Simulation summary

compound; symmetry; system; theory; remark; principal value of A(¹⁹F) with the smallest magnitude [MHz]; ¹⁹F principal hyperfine coupling constant (intermediate in magnitude) [MHz]; principal fluorine-19 hyperfine coupling of greatest magnitude [MHz]; core-polarization contribution to the isotropic ¹⁹F hyperfine constant [MHz]
wurtzite GaN; P63mc; F on N's site next to Fe on Ga's site, charge +2, spin 5/2, about Cs symmetry, nucleus: F with 1 Fe at 2.10 Å and 3 Ga at 2.21 to 2.31 Å, part of the defect, 2.1 Å from the atom with the most spin; HSE06; in a test radical the isotropic part was over 25% off the all-electron value; 46.0; 47.2; 93.1; -12.6